Cr4AgZnTe5Se3 [Cm, monoclinic] was studied in GGA-PBEsol, where its volume per atom equals 23.4 Å³/atom. TaIrGe (tantalum iridium germanide) [F-43m, cubic] was studied in r2SCAN meta-GGA, where its volume per atom equals 17.9 Å³/atom.